Computed values

## TiN(111), with a full layer of O in the places of the next N, and H on one O in three versus amorphous SiO2 with 4.1 OH per nm², initial uptake of (1-ethyl-1,4-cyclohexadiene)(ethylbenzene)ruthenium with no inhibitor, precursor at 10 Pa
transition-state theory on r²SCAN+rVV10 (no better than guessing on published processes) results
remark: this method missed its lab check on sticking probabilities; first steps on ideal surfaces, not a film's selectivity; one patch of a glass that a learned potential made; the limits are for a further step that takes 1 s or no time; the reference surface relaxed to a lower form; the slab has a lower form; this approach missed its lab check on selectivity; uptake on SiO2 is rough; uptake on oxidised TiN is rough
lower limit of log10(uptake rate on oxidized TiN / uptake rate on SiO₂) at 150 °C: -8.7
lower limit of log10(uptake rate on oxidized TiN / uptake rate on SiO₂) at 350 °C: -7.6
upper limit of the common logarithm of the ratio of the uptake rate on oxidized TiN to that on SiO₂ at 150 °C: 4.4
upper limit of the common logarithm of the ratio of the uptake rate on oxidized TiN to that on SiO₂ at 350 °C: 0.0